## AuHg4 in I4/m
DFT (r2SCAN) results
ρ_calc: 13.66 g cm⁻³
average nearest-neighbor distance: 2.804 angstrom
c lattice constant: 5.664 angstrom
average nearest-neighbor distance at the 12-coordinate Hg site: 3.329 angstrom

## TlRbK2Cl4 in P2/m, No. 10
hybrid DFT (HSE06) results
ρ_calc: 3.135 g cm⁻³
average nearest-neighbor distance: 3.205 angstrom
unit-cell edge length a: 7.903 angstrom
lattice constant b: 4.566 angstrom
c lattice constant: 7.934 angstrom
conventional-cell β: 109.4 deg

## Y3NbO7 in Pnma, No. 62
hybrid DFT (HSE06) results
ρ_calc: 5.402 g cm⁻³
average nearest-neighbor distance: 2.082 angstrom
unit-cell edge length a: 7.376 angstrom
lattice constant b: 10.50 angstrom
c lattice constant: 7.491 angstrom
average distance from the Y site to its first coordination shell: 2.340 angstrom

## CrCo2Zn3 in Cmmm
DFT (PBEsol) results
ρ_calc: 8.382 g cm⁻³
average nearest-neighbor distance: 2.543 angstrom
unit-cell edge length a: 3.659 angstrom
lattice constant b: 10.74 angstrom
c lattice constant: 3.690 angstrom
average nearest-neighbor distance at the 12-coordinate Cr site: 2.586 angstrom

## RbCrSnSe4 in P1, No. 1, P1-ordered, unlike-pair fraction 67%
DFT (r2SCAN) results
ρ_calc: 4.573 g cm⁻³
average nearest-neighbor distance: 2.707 angstrom
unit-cell edge length a: 7.582 angstrom
lattice constant b: 9.341 angstrom
c lattice constant: 10.09 angstrom

## Au5Ni4 in C2/m, No. 12, alternating spin-up and spin-down (010) planes
DFT (PBEsol) results
ρ_calc: 15.95 g cm⁻³
average nearest-neighbor distance: 2.643 angstrom

## SrP2 in P21/m, No. 11
DFT (PBEsol) results
ρ_calc: 3.752 g cm⁻³
average nearest-neighbor distance: 2.533 angstrom
unit-cell edge length a: 4.357 angstrom
lattice constant b: 3.636 angstrom
c lattice constant: 8.468 angstrom
conventional-cell β: 99.40 deg

## Cs2TiF2Br4 in C2/m, No. 12
hybrid DFT (HSE06) results
ρ_calc: 3.612 g cm⁻³
average nearest-neighbor distance: 2.446 angstrom
unit-cell edge length a: 12.76 angstrom
lattice constant b: 7.758 angstrom
c lattice constant: 7.655 angstrom
conventional-cell β: 125.5 deg

## Ga8As3Sb5 in R3m
DFT (r2SCAN) results
ρ_calc: 5.435 g cm⁻³
average nearest-neighbor distance: 2.546 angstrom
unit-cell edge length a: 4.222 angstrom
c lattice constant: 82.62 angstrom
average nearest-neighbor distance at the 4-coordinate Ga site: 2.585 angstrom

## ZnPb4Te2Se3 in Cm, No. 8
hybrid DFT (HSE06) results
ρ_calc: 7.548 g cm⁻³
average nearest-neighbor distance: 2.778 angstrom
unit-cell edge length a: 13.60 angstrom
lattice constant b: 6.232 angstrom
c lattice constant: 9.749 angstrom
conventional-cell β: 132.4 deg

## PbZnSe2 in Pmc21, No. 26
hybrid DFT (HSE06) results
ρ_calc: 5.875 g cm⁻³
average nearest-neighbor distance: 2.562 angstrom
unit-cell edge length a: 4.109 angstrom
lattice constant b: 9.070 angstrom
c lattice constant: 6.530 angstrom
average nearest-neighbor distance at the 4-coordinate Zn site: 2.482 angstrom

## KLiIrCl6 in P312, No. 149
DFT (PBEsol) results
ρ_calc: 3.198 g cm⁻³
average nearest-neighbor distance: 2.422 angstrom
unit-cell edge length a: 6.279 angstrom
average nearest-neighbor distance at the 6-coordinate K site: 3.096 angstrom

## CePtZn2 in Cmcm, No. 63
DFT (PBEsol) results
ρ_calc: 10.64 g cm⁻³
average nearest-neighbor distance: 2.669 angstrom
unit-cell edge length a: 4.381 angstrom
lattice constant b: 9.610 angstrom
c lattice constant: 6.908 angstrom
average nearest-neighbor distance at the 12-coordinate Zn site: 2.966 angstrom

## Ni2CoAl4 in P4/mmm, No. 123
DFT (r2SCAN) results
ρ_calc: 5.156 g cm⁻³
average nearest-neighbor distance: 2.449 angstrom
unit-cell edge length a: 4.030 angstrom
c lattice constant: 5.637 angstrom
average nearest-neighbor distance at the 8-coordinate Ni site: 2.459 angstrom

## Ti3Ru2In3 in P-62m, No. 189
DFT (r2SCAN) results
ρ_calc: 8.120 g cm⁻³
average nearest-neighbor distance: 2.733 angstrom
unit-cell edge length a: 7.276 angstrom
c lattice constant: 3.079 angstrom
average nearest-neighbor distance at the 11-coordinate Ru site: 2.790 angstrom

## BiS in C2/m, No. 12
rVV10 results
ρ_calc: 7.038 g cm⁻³
average nearest-neighbor distance: 2.792 angstrom
unit-cell edge length a: 14.57 angstrom
lattice constant b: 4.005 angstrom
c lattice constant: 4.021 angstrom
conventional-cell β: 104.2 deg
experiment: BiS (phase not stated): density = 7.7 g/cm³

## TiAlTa2O8 in I-4, No. 82
DFT (r2SCAN) results
ρ_calc: 7.823 g cm⁻³
average nearest-neighbor distance: 1.887 angstrom
unit-cell edge length a: 4.868 angstrom
c lattice constant: 10.11 angstrom
average nearest-neighbor distance at the 8-coordinate Ti site: 2.254 angstrom

## Cr6InSi in Pm-3, No. 200, (001) plane strained biaxially by -1%
DFT (r2SCAN) results
ρ_calc: 7.669 g cm⁻³
average nearest-neighbor distance: 2.141 angstrom
d_min(Si–first shell): 2.505 angstrom
distance from Si to its farthest first-shell neighbor: 2.534 angstrom
out-of-plane strain ε_⊥ for the (001) orientation: 0.648 %

## W2Si in P-31m
DFT (r2SCAN) results
ρ_calc: 12.38 g cm⁻³
average nearest-neighbor distance: 2.437 angstrom
unit-cell edge length a: 5.840 angstrom
c lattice constant: 5.392 angstrom
average nearest-neighbor distance at the 6-coordinate Si site: 2.474 angstrom

## BaZnSb2 in I4/mmm, No. 139
DFT (r2SCAN) results
ρ_calc: 6.093 g cm⁻³
average nearest-neighbor distance: 3.061 angstrom
unit-cell edge length a: 4.469 angstrom
c lattice constant: 24.35 angstrom
average distance from the Sb site to its first coordination shell: 3.169 angstrom
experiment: density = 6.12 g/cm³ (SrZnBi2 type, single crystal, X-ray density, X-ray diffraction), a = 4.584, c = 23.05 Å (SrZnBi2 type, single crystal, X-ray diffraction)

## HfV2NiSi4 in Pm, No. 6
DFT (r2SCAN) results
ρ_calc: 6.844 g cm⁻³
average nearest-neighbor distance: 2.397 angstrom
unit-cell edge length a: 5.011 angstrom
lattice constant b: 3.589 angstrom
c lattice constant: 6.130 angstrom
conventional-cell β: 96.68 deg

## CdHg4S3Te2 in Imm2
DFT (PBEsol) results
ρ_calc: 7.290 g cm⁻³
average nearest-neighbor distance: 2.616 angstrom
unit-cell edge length a: 4.356 angstrom
lattice constant b: 4.358 angstrom
c lattice constant: 30.38 angstrom
average nearest-neighbor distance at the 4-coordinate Hg site: 2.657 angstrom

## Ce2Au2O2TeS in Imma
DFT (PBEsol) results
ρ_calc: 9.404 g cm⁻³
average nearest-neighbor distance: 2.543 angstrom
unit-cell edge length a: 5.490 angstrom
lattice constant b: 5.539 angstrom
c lattice constant: 20.11 angstrom
average nearest-neighbor distance at the 7-coordinate Au site: 2.858 angstrom

## Na2ZnSiS4 in Pc, No. 7
DFT (r2SCAN) results
ρ_calc: 2.505 g cm⁻³
average nearest-neighbor distance: 2.303 angstrom
unit-cell edge length a: 6.226 angstrom
lattice constant b: 6.329 angstrom
c lattice constant: 10.93 angstrom
conventional-cell β: 124.5 deg

## Sn2Re2S3Te5 in P3m1, No. 156
rVV10 results
ρ_calc: 7.123 g cm⁻³
average nearest-neighbor distance: 2.852 angstrom
unit-cell edge length a: 3.460 angstrom
c lattice constant: 30.23 angstrom
average nearest-neighbor distance at the 6-coordinate Sn site: 3.195 angstrom

## MoCu in Pmma
DFT (r2SCAN) results
ρ_calc: 9.732 g cm⁻³
average nearest-neighbor distance: 2.600 angstrom
unit-cell edge length a: 4.361 angstrom
lattice constant b: 2.626 angstrom
c lattice constant: 4.753 angstrom
average nearest-neighbor distance at the 12-coordinate Cu site: 2.678 angstrom

## TaAlRu in Pmma
DFT (r2SCAN) results
ρ_calc: 11.07 g cm⁻³
average nearest-neighbor distance: 2.669 angstrom
unit-cell edge length a: 12.20 angstrom
lattice constant b: 3.941 angstrom
c lattice constant: 7.716 angstrom
average nearest-neighbor distance at the 12-coordinate Ta site: 2.812 angstrom

## Sn2PbSi5 in Cmm2, No. 35
DFT (r2SCAN) results
ρ_calc: 4.749 g cm⁻³
average nearest-neighbor distance: 2.489 angstrom
unit-cell edge length a: 8.246 angstrom
lattice constant b: 8.363 angstrom
c lattice constant: 5.932 angstrom
average nearest-neighbor distance at the 4-coordinate Pb site: 2.695 angstrom

## Cu7Cd in Fm-3m, No. 225
DFT (r2SCAN) results
ρ_calc: 9.195 g cm⁻³
average nearest-neighbor distance: 2.610 angstrom
unit-cell edge length a: 7.383 angstrom
average nearest-neighbor distance at the 12-coordinate Cd site: 2.610 angstrom

## Li2CaMgI6 in R3, No. 146
DFT (PBEsol) results
ρ_calc: 4.320 g cm⁻³
average nearest-neighbor distance: 2.920 angstrom
unit-cell edge length a: 7.395 angstrom
c lattice constant: 20.45 angstrom
average nearest-neighbor distance at the 4-coordinate I site: 2.983 angstrom

## VZr2NbO8 in Cmm2
DFT (r2SCAN) results
ρ_calc: 5.252 g cm⁻³
average nearest-neighbor distance: 2.007 angstrom
unit-cell edge length a: 6.723 angstrom
lattice constant b: 6.783 angstrom
c lattice constant: 6.300 angstrom
average nearest-neighbor distance at the 6-coordinate Zr site: 2.100 angstrom

## Sr2MgPBi in P4/mmm, No. 123
DFT (r2SCAN) results
ρ_calc: 4.451 g cm⁻³
average nearest-neighbor distance: 2.888 angstrom
unit-cell edge length a: 5.827 angstrom
c lattice constant: 4.829 angstrom
average nearest-neighbor distance at the 2-coordinate Mg site: 2.415 angstrom